DFT results

Formula & Symmetry & Method & Result \\
\hline
ordered ZnSe$_{0.5}$S$_{0.5}$ & P3m1, no. 156 & r2SCAN meta-GGA & avg. Bader charge (Zn) 0.90 e; avg. Bader charge (Se) -0.84 e; avg. Bader charge (S) -0.97 e \\
ScHf$_{2}$Zr$_{8}$ & P$\bar{1}$, no. 2 & r2SCAN meta-GGA & avg. Bader charge (Sc) 1.19 e; avg. Bader charge (Hf) -0.89 e; avg. Bader charge (Zr) 0.07 e \\
K$_{3}$CuS$_{2}$ & R$\bar{3}$c, no. 167 & r²SCAN+rVV10 & avg. Bader charge (K) 0.79 e; avg. Bader charge (Cu) 0.16 e; avg. Bader charge (S) -1.27 e \\
Sc$_{2}$SnC MAX phase & - & r2SCAN meta-GGA & avg. Bader charge (Sc) 1.65 e; avg. Bader charge (Sn) -1.06 e; avg. Bader charge (C) -2.24 e \\
RbKCd$_{2}$Cl$_{6}$ & Cmcm, no. 63 & r²SCAN+rVV10 & avg. Bader charge (Rb) 0.86 e; avg. Bader charge (K) 0.88 e; avg. Bader charge (Cd) 1.19 e; avg. Bader charge (Cl) -0.69 e \\
SrSnS$_{2}$ & P4/mmm, no. 123 & r²SCAN+rVV10 & avg. Bader charge (Sr) 1.52 e; avg. Bader charge (Sn) 1.01 e; avg. Bader charge (S) -1.26 e \\
Ta$_{2}$Al$_{4}$C$_{5}$ & R$\bar{3}$m, no. 166 & r2SCAN meta-GGA & avg. Bader charge (Ta) 1.97 e; avg. Bader charge (Al) 2.39 e; avg. Bader charge (C) -2.70 e \\
BaAuInSn$_{2}$ & I4mm, no. 107 & r2SCAN meta-GGA & avg. Bader charge (Ba) 1.30 e; avg. Bader charge (Au) -1.06 e; avg. Bader charge (In) -0.05 e; avg. Bader charge (Sn) -0.09 e \\
Ba$_{2}$In$_{3}$Sn & Pmm2, no. 25 & r2SCAN meta-GGA & avg. Bader charge (Ba) 1.27 e; avg. Bader charge (In) -0.55 e; avg. Bader charge (Sn) -0.88 e \\
Sr$_{3}$Pd$_{3}$Zn & C2/m, no. 12 & r2SCAN meta-GGA & avg. Bader charge (Sr) 1.30 e; avg. Bader charge (Pd) -1.28 e; avg. Bader charge (Zn) -0.05 e \\
Zr$_{4}$Ni$_{3}$Rh & Pmm2, no. 25 & r2SCAN meta-GGA & avg. Bader charge (Zr) 1.49 e; avg. Bader charge (Ni) -1.40 e; avg. Bader charge (Rh) -1.74 e \\
IrF$_{3}$ & Fd$\bar{3}$m, no. 227 & r2SCAN meta-GGA & avg. Bader charge (Ir) 1.77 e; avg. Bader charge (F) -0.59 e \\
MnRuRhGa & F$\bar{4}$3m, no. 216 & r2SCAN meta-GGA & avg. Bader charge (Mn) 0.82 e; avg. Bader charge (Ru) -0.57 e; avg. Bader charge (Rh) -0.74 e; avg. Bader charge (Ga) 0.48 e \\
RbPuF5 & P-1 & r²SCAN+U & avg. Bader charge (Rb) 0.92 e; avg. Bader charge (Pu) 2.80 e; avg. Bader charge (F) -0.74 e \\
Hf3Cu4Ga4 & Immm & r2SCAN meta-GGA & avg. Bader charge (Hf) 1.55 e; avg. Bader charge (Cu) -0.49 e; avg. Bader charge (Ga) -0.67 e \\
Y$_{3}$Zr$_{3}$IrTe$_{2}$ & P$\bar{6}$2m, no. 189 & r2SCAN meta-GGA & avg. Bader charge (Y) 1.40 e; avg. Bader charge (Zr) 0.80 e; avg. Bader charge (Ir) -3.09 e; avg. Bader charge (Te) -1.76 e \\
Li$_{2}$PbPaBr$_{8}$ & P$\bar{1}$, no. 2 & r²SCAN+rVV10 & avg. Bader charge (Li) 0.90 e; avg. Bader charge (Pb) 1.22 e; avg. Bader charge (Pa) 2.32 e; avg. Bader charge (Br) -0.67 e \\
VH$_{2}$P$_{3}$O$_{10}$ & P2$_{1}$/c, no. 14 & r²SCAN+U & avg. Bader charge (V) 2.08 e; avg. Bader charge (H) 0.67 e; avg. Bader charge (P) 3.89 e; avg. Bader charge (O) -1.51 e \\
Ba$_{2}$AuAl$_{4}$Ge$_{3}$ & P$\bar{4}$m2, no. 115 & r2SCAN meta-GGA & avg. Bader charge (Ba) 1.22 e; avg. Bader charge (Au) -2.02 e; avg. Bader charge (Al) 1.27 e; avg. Bader charge (Ge) -1.83 e \\
Y$_{4}$Ni$_{3}$MnO$_{12}$ & P$\bar{1}$, no. 2 & r²SCAN+U & avg. Bader charge (Y) 2.25 e; avg. Bader charge (Ni) 1.39 e; avg. Bader charge (Mn) 1.98 e; avg. Bader charge (O) -1.26 e \\
HoPdGa & Pnma, no. 62 & r2SCAN meta-GGA & avg. Bader charge (Ho) 1.59 e; avg. Bader charge (Pd) -1.34 e; avg. Bader charge (Ga) -0.25 e \\
MgZrPtAg & F$\bar{4}$3m, no. 216 & r2SCAN meta-GGA & avg. Bader charge (Mg) 1.59 e; avg. Bader charge (Zr) 1.69 e; avg. Bader charge (Pt) -2.25 e; avg. Bader charge (Ag) -1.03 e \\
K$_{3}$Ag$_{3}$HgCl$_{8}$ & R$\bar{3}$m, no. 166 & r²SCAN+rVV10 & avg. Bader charge (K) 0.84 e; avg. Bader charge (Ag) 0.62 e; avg. Bader charge (Hg) 0.92 e; avg. Bader charge (Cl) -0.67 e \\
NdTe$_{2}$ & P4/nmm, no. 129 & r²SCAN+rVV10 & avg. Bader charge (Nd) 1.73 e; avg. Bader charge (Te) -0.86 e \\